At the PBE level, Sc3CBi in Pm-3m shows a volume of 19.1 Å3/atom.
At the r2SCAN level, Pt4KB4 in No. 87 shows a volume of 13.8 Å3/atom.
According to r2SCAN+U, CrVWO6 in P42nm has a volume of 10.5 Å3/atom.
At the r2SCAN+rVV10 level, Ni5Si2Te8 in No. 166 shows a volume of 20.8 Å3/atom.